DFT results

[r²SCAN+rVV10] PbGePBr [Pmn21, orthorhombic], biaxially strained by -2% in the (010) plane: calculated smallest direct gap = 1.284 eV
[HSEsol] MoSeTe, sheet: calculated smallest direct gap = 1.949 eV
[B3LYP] PZT 50/50 [P4mm, tetragonal]: calculated smallest direct gap = 4.538 eV
[PBE+D3(BJ)] InGaSe2 [P-6m2]: calculated smallest direct gap = 0.470 eV